Computed values

Calculations on Ba3Sc2IrO9 (space group P-3m1) with HSE06 hybrid DFT yield an ε_∞ of 5.05, a lowest zone-centre optical mode frequency of 96 cm⁻¹, a maximum phonon frequency ω_max at Γ (with NAC) of 788 cm⁻¹, a largest principal value of Z*(Sc) of 4.94 e and a largest principal refractive index of 2.26.

With r2SCAN meta-GGA, we obtain for pyrochlore Y2Hf2O7 an ε_∞ of 4.20, a lowest zone-centre optical mode frequency of 48 cm⁻¹, a maximum phonon frequency ω_max at Γ (with NAC) of 800 cm⁻¹, an average frequency of the IR-active modes of 133 cm⁻¹ and a lowest principal value of static ε_r of 35.9.

Calculations on ordered ZnSn0.5Ge0.5N2 (space group Pc, no. 7) with r2SCANh yield an ε_∞ of 5.74, a lowest zone-centre optical mode frequency of 111 cm⁻¹ and a maximum phonon frequency ω_max at Γ (with NAC) of 785 cm⁻¹.

With r2SCAN meta-GGA, we obtain for ordered Sr0.75Ca0.25B2O4 (space group Pba2, no. 32) an ε_∞ of 2.66, a lowest zone-centre optical mode frequency of 55 cm⁻¹ and a maximum phonon frequency ω_max at Γ (with NAC) of 1598 cm⁻¹.

With r2SCAN meta-GGA, we obtain for HfSnC6 (space group P63mc) an ε_∞ of 6.42, a lowest zone-centre optical mode frequency of 62 cm⁻¹, a maximum phonon frequency ω_max at Γ (with NAC) of 1966 cm⁻¹ and an average frequency of the IR-active modes of 216 cm⁻¹.

Calculations on Cd2Hf7O16 (space group R-3, no. 148) with r2SCAN meta-GGA yield an ε_∞ of 4.50, a lowest zone-centre optical mode frequency of 54 cm⁻¹, a maximum phonon frequency ω_max at Γ (with NAC) of 787 cm⁻¹ and an average frequency of the IR-active modes of 103 cm⁻¹.

With HSE06, on the structure from r2SCAN, we obtain for Gd2O3 (space group C2/m, no. 12) an ε_∞ of 4.06. Experimentally, Gd2O3 (Ia-3) has an electronic permittivity of 4.41 (square of refractive index).

With r2SCAN0, we obtain for Sr3Lu4O9 (space group P2/m, no. 10) an ε_∞ of 2.94, a lowest zone-centre optical mode frequency of 30 cm⁻¹ and a maximum phonon frequency ω_max at Γ (with NAC) of 562 cm⁻¹.

With r2SCANh, we obtain for InPaO3 (space group Pm-3m, no. 221) an ε_∞ of 5.88, a lowest zone-centre optical mode frequency of -55 cm⁻¹ and a maximum phonon frequency ω_max at Γ (with NAC) of 631 cm⁻¹.

Calculations on La2MoO6 (space group I-42m, no. 121) with r2SCANh yield an ε_∞ of 3.69, a lowest zone-centre optical mode frequency of 50 cm⁻¹ and a maximum phonon frequency ω_max at Γ (with NAC) of 987 cm⁻¹.

Calculations on Mg3Al2Si6O18 (space group Cccm, no. 66) with r2SCAN meta-GGA yield an ε_∞ of 2.34, a lowest zone-centre optical mode frequency of 75 cm⁻¹ and a maximum phonon frequency ω_max at Γ (with NAC) of 1228 cm⁻¹.

Calculations on Zn2Ti3O8 (space group P-1, no. 2) with PBE0 yield an ε_∞ of 4.69, a lowest zone-centre optical mode frequency of 75 cm⁻¹ and a maximum phonon frequency ω_max at Γ (with NAC) of 813 cm⁻¹.

With HSE06, on the structure from r2SCAN+U, we obtain for La4Ni2ZrTiO12 (space group P-1) an ε_∞ of 4.75.

Calculations on Na3CaFe2(PO4)3 (space group Cmcm, no. 63) with HSE06, on the structure from r2SCAN+U yield an ε_∞ of 2.74.

Calculations on triclinic FeVO4 with HSE06, on the structure from r2SCAN+U yield an ε_∞ of 4.50.

With r2SCAN meta-GGA, we obtain for Mg4HfW2O12 (space group R-3, no. 148) an ε_∞ of 4.47, a lowest zone-centre optical mode frequency of 125 cm⁻¹ and a maximum phonon frequency ω_max at Γ (with NAC) of 854 cm⁻¹.